m-hafnia, C in an interstitial position (C<sub>i</sub>), net spin moment: 0 μB for charge +2, 1 μB for charge +1
functional: DD-r²SCAN
remark: such values missed their lab check
vertical emission energy for recombination of a conduction band electron with the defect in charge state +2: 1.22 eV
vertical excitation energy from the defect level to the CBM, initial charge state +1: 4.38 eV

beta-silicon nitride, native Si interstitial (Si<sub>i</sub>), net spin moment: 0 μB for charge +2, 1 μB for charge +1
functional: r2SCAN
remark: such energies were too low in their lab check
vertical emission energy for recombination of a conduction band electron with the defect in charge state +2: 2.72 eV
vertical excitation energy from the defect level to the CBM, initial charge state +1: 4.10 eV
E<sub>em</sub> for hole capture at q = +1 (vertical, if radiative): 0.89 eV
vertical hole photoionization energy of the defect in charge state +2: 2.27 eV

4H-silicon carbide, Mn dopant on a Si site (Mn<sub>Si</sub>), Si(h) site, total magnetization 4 μ_B (q = -1) and 5 μ_B (q = -2)
functional: DD-r²SCAN
remark: such values missed their lab check
vertical emission energy for recombination of a conduction band electron with the defect in charge state -1: 0.90 eV
vertical excitation energy from the defect level to the CBM, initial charge state -2: 1.60 eV
E<sub>em</sub> for hole capture at q = -2 (vertical, if radiative): 1.90 eV
vertical hole photoionization energy of the defect in charge state -1: 2.60 eV

silicon, substitutional Ni dopant (Ni<sub>Si</sub>), net spin moment: 1 μB for charge -1, 2 μB for charge -2
functional: r2SCAN
remark: the spin is unsure; one charge would lose its carrier to a band; such energies were too low in their lab check
E<sub>em</sub> for hole capture at q = -2 (vertical, if radiative): 0.77 eV

gallium(III) nitride, Si dopant on a N site (Si<sub>N</sub>), net magnetization 1 μB (q = +2), 2 μB (q = +1), metastable geometry for q = +2
functional: HISS
remark: one charge is never the lowest (negative U); the same atoms are lower as another defect; such values missed their lab check
vertical emission energy for recombination of a conduction band electron with the defect in charge state +2: 2.76 eV
vertical excitation energy from the defect level to the CBM, initial charge state +1: 3.90 eV
E<sub>em</sub> for hole capture at q = +1 (vertical, if radiative): 0.16 eV
vertical hole photoionization energy of the defect in charge state +2: 1.30 eV

alpha-quartz silicon dioxide in P3<sub>2</sub>21, No. 154, Ir in an interstitial position (Ir<sub>i</sub>), net magnetization 0 μB (q = -1), 1 μB (q = -2), metastable geometry for q = -1
functional: HISS
remark: such values missed their lab check
vertical emission energy for recombination of a conduction band electron with the defect in charge state -1: 0.38 eV
vertical excitation energy from the defect level to the CBM, initial charge state -2: 3.55 eV
E<sub>em</sub> for hole capture at q = -2 (vertical, if radiative): 5.42 eV
vertical hole photoionization energy of the defect in charge state -1: 8.59 eV